Calculated properties

HSE gives a Sb vacancy defect in InAlSb$_{2}$ (R3m, #160) (site 3a at 0 0 0.62) (remark: further charges may be stable) an ε(+1/0) − E$_{v}$ of 0.36 eV, a donor ionization energy (+1/0) of 0.80 eV, an acceptor ionization energy (0/−1) of 0.51 eV, an E$_{c}$ − ε(0/−1) of 0.65 eV, an ε(−1/−3) − E$_{v}$ of 1.10 eV and an E$_{c}$ − ε(−1/−3) of 0.06 eV.
r2SCAN+rVV10 gives CrSbS4 (C2/m) a calculated smallest direct gap of 1.01 eV and a calculated band gap with SOC of 0.53 eV.